{"formula": "Si_3≡Si• defect near the interface of SiO2 on Si-strained Si0.75Ge0.25(001)", "case": "0.8 Å into the Si0.75Ge0.25 from interface 2, total charge +1, reaction: Si-F → bare Si + F in a nearby bond", "xc": "HSE06", "remark": "one path at one site in one model; the products have a lower arrangement; not checked against measurements", "final-state energy relative to the neutral passivated site and a hole at the Si0.75Ge0.25 valence-band maximum [eV]": 1.86}